DFT results

PBEsol run on tetragonal Cs₂CaH₂F₂ (I4/mmm), at 1 gigapascals finished: lowest q = 0 optical phonon frequency ν_opt (minus sign if imaginary) = 53.12 cm⁻¹, mean electronic dielectric constant ε∞ = 2.956, static refractive index n(0) averaged over directions = 1.719, optical anisotropy Δn (ne − no) = -0.015
SOGGA11 run on monoclinic ordered Cd₀.₇₅Zn₀.₂₅O (Pm) (remark: doubtful: the differences between the cells may be largely numerical noise or rounding) finished: lowest q = 0 optical phonon frequency ν_opt (minus sign if imaginary) = 42.37 cm⁻¹
r2SCAN run on tetragonal InScB₂N₄ (I4̄2m), lattice fixed to that of InGaB₂N₄ finished: lowest q = 0 optical phonon frequency ν_opt (minus sign if imaginary) = 230.7 cm⁻¹, mean electronic dielectric constant ε∞ = 6.713, static refractive index n(0) averaged over directions = 2.591, optical anisotropy Δn (ne − no) = 0.254
r2SCAN run on Lu3Zr (Pm-3m) finished: lowest q = 0 optical phonon frequency ν_opt (minus sign if imaginary) = 92.38 cm⁻¹
PBEsol run on tetragonal CaIrSn (P4/nmm), at 3 gigapascals finished: lowest q = 0 optical phonon frequency ν_opt (minus sign if imaginary) = 88.57 cm⁻¹
HSE06 run on tetragonal PdPtNi₂ (P4/mmm) finished: lowest q = 0 optical phonon frequency ν_opt (minus sign if imaginary) = 129.1 cm⁻¹
PET-OMAD-S (machine-learned potential) run on orthorhombic Mg₃MoP₄ (Pmn2₁) finished: lowest q = 0 optical phonon frequency ν_opt (minus sign if imaginary) = 48.21 cm⁻¹
r2SCAN+rVV10 run on HfPbS3Te (P3m1) finished: lowest q = 0 optical phonon frequency ν_opt (minus sign if imaginary) = 13.13 cm⁻¹